DFT results

Pb3GeO5 [P21] | PBEsol | bulk modulus B_0: 29 GPa
Ba2Sn2Bi [P4/mbm] | r²SCAN+rVV10 | crystal density: 6.53 g/cm³ | energy above the lowest-energy combination of other phases: 100 meV atom⁻¹ | cohesive energy per atom: 3.56 eV/atom | Fermi-level density of states: 0.39 per eV per atom